[r2SCAN+rVV10] WCl5 adsorbed on a free monolayer of WS2, coverage 0.72 per nm², intact: minimum nonbonded Cl(ads)···S(surf) distance = 3.53 angstrom, largest W-Cl bond length change, adsorbed minus free molecule = 0.004 angstrom